Computed values

gaseous IrCl2Br2⁻, triplet, anion of: dibromodichloroiridium; ωB97X-D3(BJ); Ir–Cl distance (center to ligand) 2.273 Å; Ir–Br distance (center to ligand) 2.405 Å; angle between two Ir–Br bonds 180 degrees; ∠Br–Ir–Cl 90 degrees; angle between two Ir–Cl bonds 180 degrees
the transition state of the gas-phase abstraction IrCl(CO)3 + H → Ir(CO)3 + HCl, doublet path; ωB97X-D3(BJ); breaking Ir–Cl bond length 2.63 Å; Mayer bond order (MBO) of the Ir–Cl bond being broken 0.33; incipient H–Cl bond distance 1.49 Å; H–Cl Mayer bond order (forming bond) 0.56